Computed values

beta-Si3N4 (space group P63/m), Ge on Si's site next to O on N's site, charge -1, on the N site with 3 Si at 1.73 Å by r²SCAN => Si Bader charge (mean of 2 atoms, 3.3 Å from defect centre) 3.11 e, N Bader charge (mean of 2 atoms, 3.5 Å from defect centre) -2.33 e, Bader effective charge of an individual N atom at a distance of 3.6 Å from the defect center -2.33 e, N Bader charge (mean of 2 atoms, 4.1 Å from defect centre) -2.34 e, Bader effective charge of an individual N atom at a distance of 4.3 Å from the defect center -2.34 e